First-principles data

V$_{2}$MoSe$_{6}$ (P-3m1) / r²SCAN+rVV10 / formation energy -0.8 eV atom⁻¹
Hf$_{2}$ZrTaGaSi (C2) / r2SCAN / formation energy -0.6 eV atom⁻¹
Mg3Hf5B8 (P-6m2) / r2SCAN / density 8.41 g/cc / ΔE vs. competing phases 10 meV/atom / cohesion energy 6.20 eV atom⁻¹ / DOS at the Fermi level 0.15 per eV per atom
Li8Mn3Hf4O15 (Cm) / r²SCAN+U / G 42 GPa / E 111 GPa
MgNiZrO$_{4}$ (P4$_{1}$22) / r²SCAN+U / computed minimum direct band gap 4.21 eV
YCoC$_{2}$ (Amm2) / r2SCAN / bulk modulus K 179 GPa
Y$_{3}$MgSn$_{2}$ (P-31m) / r2SCAN / largest atomic magnetic moment 0.33 μ_B / J$_{s}$ 0.09 T / magnitude of the spin polarisation P at the Fermi energy 81 % / energetic preference for ferromagnetism over the lowest-lying alternative ordering 8 meV per magnetic atom
IrTaO$_{4}$ (I4$_{1}$md) / r2SCAN / bulk modulus K 265 GPa
Al$_{2}$SiO$_{5}$ (Pbam) / r2SCAN / bulk modulus K 179 GPa; vs measured: Al2SiO5 (sillimanite, Pnma): bulk modulus 171 GPa (with K' = 4)
tricadmium diphosphide (R-3) / r2SCAN / density 5.55 g/cc / ΔE vs. competing phases 74 meV/atom / cohesion energy 2.08 eV atom⁻¹; vs measured: Cd3P2 (P42/nmc): density 5.6 g/cm³ (300 K, X-ray)
LaCuSi (P-6m2) / r2SCAN / formation energy -0.7 eV atom⁻¹
Ba$_{5}$Fe$_{8}$Co$_{2}$As$_{10}$ (I4/m) / r2SCAN / computed E$_{gap}$ 0.0 eV
SrFeAsO (Imm2) / r2SCAN / total magnetic moment per atom 0.0 Bohr magnetons per atom
Mn$_{2}$C (Pbcn), double counting: fixed, bands: r2scan, kelvin: 600 / r²SCAN+DMFT at 600 K with a fixed double counting, paramagnetic / energy gap from paramagnetic DMFT 0.0 eV / DMFT local moment m$_{loc}$ on long timescales 1.58 μ_B / instantaneous local moment from dynamical mean-field theory 2.48 μ_B
SmCrS$_{3}$ (Pnma) / r2SCAN / density 5.29 g/cc / ΔE vs. competing phases 0 meV/atom
Sr3ScAs3 (Pnma) / r2SCAN / total magnetic moment per atom 0.0 Bohr magnetons per atom